Simulation summary

| formula | symmetry | functional | energy of mixing from V5Se4 and V5S4 in the I4/m structure [meV/atom] |
|---|---|---|---|
| V5SeS3 | Cm | RPA@r2SCAN | 7.691 |